Computed values

InGaZnO₄ with an amorphous structure, O atom (bonded to 1 In, 1 Ga and 1 Zn; to 1 In, 1 Ga and 2 Zn without the defect; 2.56 Å from the defect) at interstitial H (charge -1; as a hydroxyl; nearest metals Zn at 2.4 Å, Zn at 2.5 Å, In at 2.6 Å, Zn at 3.0 Å and Ga at 3.4 Å)
functional: LAK on r2SCAN geometries
remark: such values missed their lab check; a learned potential made the glass; metals trap two of the electrons, and in HSE06 such forms are almost never as stable as charge +1
¹⁷O C_Q: 4.99 MHz